Simulation summary

r²SCAN+rVV10 gives the etch step CF4(g) → CF3 (on 2 Zr) + F (on 1 Zr) (CF4 breaking its C-F bond) on bare ZrN(100) surface (lateral cell area of 1.36 nm²) (remark: its electronic state is in doubt) a Bader charge of the reacting Zr atom at the transition state of 2.11 e, a Bader charge of the reacting C atom at the transition state of 2.30 e and a Bader charge of the reacting F atom at the transition state of -0.61 e.